Simulation summary

RPBE predicts that Σ3 (441)/(225)[1-10] asymmetric tilt grain boundary in fcc Rh (remark: the same calculation in r2SCAN missed its lab check) has a σGB (grain boundary energy) of 0.649 J/m².

rev-vdW-DF2 predicts that an adlayer of TiCp on Al-terminated γ-TiAl(110) (1.83 nm² cell) (remark: not checked against measurements) has an E_form per adsorbate (mean, 2.7 nm⁻², reference states Ti(s), CH4(g), H2(g)) of 3.84 eV.

r²SCAN molecular dynamics gives one impact of a neutral 14 eV Ar atom on (0001) surface of graphite (approach at 45° from perpendicular, extrapolated incoming path passing two first-layer C atoms at 1.90 and 1.47 Å, target temperature 0 K, depth increasing inward from the highest host atom) (remark: one trajectory, not a mean) a slab KE at t = 146.6 fs of 4.09 eV.

r²SCAN with HSE06 band edges + a polaron self-interaction correction predicts that a Ca-on-Zr substitution in polar orthorhombic zirconium dioxide (remark: a charge may not be stable; the host's gap may be too narrow; the carriers probably lie mostly on the host's atoms) has a (-1/0) thermodynamic transition level above the valence band edge of 0.98 eV, a (-1/0) thermodynamic transition level below the conduction band edge of 4.52 eV, a (-2/-1) thermodynamic transition level above the valence band edge of 1.02 eV and a (-2/-1) thermodynamic transition level below the conduction band edge of 4.48 eV.

r²SCAN-D4/SMD//B3LYP-D4 predicts that the aqueous cleavage of the Si-N bond of Si(NH2)3-N(SiH3)2 (a cluster model of silicon nitride) by water (helped by H2PO4⁻) (3 further explicit waters, etchant at 1 mol/L, associative path) (remark: this method missed its lab check) has a G(TS4) − G(separated reactants) for Si-N cleavage at 25 °C of 17.0 kJ/mol and a relative free energy of the product complex (PC) at 25 °C, with the sum of the isolated reactants set to zero of -76.8 kJ/mol.

B2GP-PLYP-D3(BJ)//ωB97X-D3(BJ) predicts that gaseous Si(allyl)F3 (name: (allyl)trifluorosilane) (remark: not checked against measurements; the ion is at best metastable) has an adiabatic electron affinity of -0.85 eV and a negative-ion vertical detachment energy of 2.51 eV.

PBE0-D3(BJ)//ωB97X-D3(BJ) predicts that the TiF3 + CH3F abstraction channel of the gas-phase TiF4 + CH3 reaction (remark: the same calculation in ωB97M-V missed its lab check on transition metals' reaction enthalpies) has a reaction enthalpy ΔHr (298 K) of 84.4 kJ/mol.

PBEsol on HSE06 geometries gives the model's only O atom bonded to three In, one Ga and one Zn in the amorphous InGaZn4O7 in a stack of amorphous Al2O3 on amorphous InGaZn4O7 (remark: atoms' shifts narrowly missed their lab check; one small model of the interface) an initial-state O 1s core-level shift relative to the mean line inside amorphous InGaZn4O7 of 0.32 eV.

r²SCAN+rVV10 predicts that the reaction O-H* + SiMe3(NC4H8) → O-SiMe3* + pyrrolidine (first ligand exchange) on hydroxylated α-Al2O3(0001), with 15.3 bridging OH per nm² (1.37 nm² cell) has a d_Si-O (new bond, final state) of 1.66 Å.

PBEsol on r²SCAN+rVV10 geometries predicts that rutile-phase TiO2 containing 2 Sc in place of Ti and 1 vacant O site per 8 formula units (epitaxial (110) film at -2% biaxial strain, lowest in energy of the configurations tested, Imm2, referred to ideal rutile axes, a ≤ b) (remark: not checked against measurements; for one orientation of the dopants) has an avg. O Born effective charge (BEC, aa component) of -2.64 e, an average Born effective charge of O along the b axis of -2.64 e and a ⟨Z*cc⟩ of O of -3.06 e.

r²SCAN+rVV10//rev-vdW-DF2 gives CCCHCHCC on (131)-oriented C54 TiSi2 with a mixed Si/Ti terminating layer (crystal axes chosen so that a < b < c) (remark: the same calculation in rev-vdW-DF2 missed its lab check) an energy of formation from CH4(g) and H2(g) of 8.06 eV.

ωB97X-D3(BJ) predicts that gaseous SnS⁺ (doublet, cation of: tin monosulfide) has a distance between Sn and S of 2.340 Å.

r²SCAN on r²SCAN+rVV10 geometries predicts that a surface Mo atom (bonded to 10 Mo, and to Ru of the adsorbate; level with the adsorbate-free surface's top heavy atom; one of 2 alike) beside intact adsorbed Ru(EtCp)2 on clean (110) surface of molybdenum (adsorbate coverage of 0.89 per nm²) (remark: partly dissociated, with a bond stretched by over 18%) has a ground-state QTAIM charge of Mo of 0.08 e and a Mo Bader charge (core-hole state, incl. hole charge) of -0.35 e.

LAK on r²SCAN geometries predicts that an O atom (neighbours Ga at 1.78 Å (which has 3 O), Ga at 1.92 Å (5 O), Ga at 1.94 Å (5 O); 3.02 Å from the defect) at an O vacancy holding one H (charge 0; as H on metal; the missing O was bonded to 3 Ga; nearest metals Ga at 1.1 Å, Ga at 1.8 Å, Ga at 3.0 Å, Ga at 3.5 Å and Ga at 3.7 Å) in Ga2O3 in the amorphous state (remark: a learned potential made the glass; this form is never the stable one in HSE06) has a s-channel spin population in the atom's projector augmented-wave sphere of 0.006 electrons and a p-orbital spin population in the atom's PAW sphere of 0.074 electrons.

scalar-relativistic MP2 gives an isolated Be⁰–Lu⁰ atom pair (lowest-energy spin-unrestricted solution found) (remark: less sure, as one determinant describes the pair poorly; unlike r2SCAN's) a Nα − Nβ at R = 1.6 Å of 3.

RPBE//rev-vdW-DF2 predicts that W(CH3)2(CH) adsorbed on the W (110) facet (remark: the same calculation in rev-vdW-DF2 missed its lab check) has a formation energy relative to W(s), CH4(g) and H2(g) of 2.26 eV.